{"compound": "In1 Sb2 Zn2", "space_group": "P-3m1", "method": "DFT-LDA", "density of states within about 0.2 eV of the Fermi level [states/eV per atom]": 0.335}
{"compound": "Hf1 Ni3 P4 Pd1 Zr2", "space_group": "Pm", "method": "r²SCAN", "volume [Å³/atom]": 15.1}
{"compound": "Mg1 Mn1 Si1", "space_group": "P4/nmm", "system": "uniaxial strain ε = +2.4% along [001]", "method": "GGA-PBEsol", "volume [Å³/atom]": 15.3}
{"compound": "Mg2 O3 Zn1", "space_group": "P-3m1", "method": "MACE-MPA-0 (machine-learned potential)", "formation energy [eV/atom]": -2.37}
{"compound": "In6 P1 Sb5", "space_group": "Pmmm", "method": "HSE", "remark": "doubtful: it includes the strain energy of another functional's geometry", "formation energy [eV/atom]": 0.16}
{"compound": "Pt1 Ru4", "space_group": "Immm", "system": "keeping the Ru4Ni lattice", "method": "MS-B86bl", "density of states within about 0.2 eV of the Fermi level [states/eV per atom]": 0.776}
{"compound": "ordered AlP0.875As0.125", "space_group": "Fmm2", "method": "MS0", "remark": "doubtful", "hole mass (harmonic mean over directions) [m_e]": 0.378}
{"compound": "C6H4N2O", "space_group": "P2_1/c", "method": "HSE06+D3", "calculated band gap [eV]": 3.47}
{"compound": "Ba1 Rb2 S4 Zn2", "space_group": "P-1", "system": "P-1-type order, 25% pairs of dissimilar atoms", "method": "HSE", "calculated band gap [eV]": 2.82}
{"compound": "molybdenum digermanide", "space_group": "P6_222", "system": "ε_biax = +0.75% in the (0001) plane", "method": "r²SCAN", "strain normal to the (0001) plane [%]": -0.456}
{"compound": "ordered Mg0.5Zn0.5CN2", "space_group": "R-3m", "method": "mBEEF", "volume [Å³/atom]": 10.9}
{"compound": "Al1 Ga6 N3 P4", "space_group": "R3m", "method": "GGA-PBEsol", "volume [Å³/atom]": 16.2}